Calculated properties

formula & case & theory & remark & nuclear quadrupole coupling constant C_Q of ¹⁷O [MHz] \\
\hline
amorphous InGaZnO4 of low density (5.24 g/cm³) & O atom (bonded to 1 Ga and 2 Zn; to 2 Ga and 1 Zn without the defect; 3.17 Å from the defect) at interstitial H (charge +1; as a hydroxyl; nearest metals In at 2.6 Å, Zn at 2.6 Å, Ga at 2.7 Å, In at 2.8 Å and Zn at 2.8 Å) & HSE06 on r2SCAN geometries & such values missed their lab check; a learned potential made the glass & 4.66 \\